ordered Sn0.5Ge0.5Te (Imma)
functional: DFT-LDA
energy relative to the R-3m order: 12.60 meV/atom

CaMg (R-3m), C2/m order
functional: MEAM (force field)
energy relative to the R-3m order: 0.000 meV/atom

Zr2CN (P4/mmm)
functional: DFT-LDA
remark: doubtful: it includes the strain energy of another functional's geometry
energy relative to the R-3m order: -4.419 meV/atom

AlMg (P4/mmm)
functional: AM05
remark: doubtful: it includes the strain energy of another functional's geometry
energy relative to the R-3m order: -32.77 meV/atom

ordered Sc0.5Ga0.5N (P4/mmm)
functional: DFT (PBEsol)
energy relative to the R-3m order: 59.00 meV/atom

ordered AgCl0.5Br0.5 (P4/mmm)
functional: DFT-LDA
remark: doubtful: it includes the strain energy of another functional's geometry
energy relative to the R-3m order: 3.792 meV/atom

BiNaSe2 (P4/mmm)
functional: PET-OMat-S (machine-learned potential)
energy relative to the R-3m order: 115.2 meV/atom

C2NbTi (Fd-3m)
functional: MS2
remark: doubtful: it includes the strain energy of another functional's geometry
energy relative to the R-3m order: 0.498 meV/atom